DFT results

| formula | system | method | remark | passivation reaction energy (negative if exothermic) exchanging atoms with hcp Mg and α-Ga (Fermi level at mid-gap of GaN) [eV] |
|---|---|---|---|---|
| Ga dangling bond (backed by three N) with Mg in place of the Ga near the interface of Al2SiO5 on GaN(0001) | d = 0.8 Å into GaN, interface 1: Ga-polar GaN(0001)/Al2SiO5 | r²SCAN | one site in one model; not checked against measurements | -1.03 |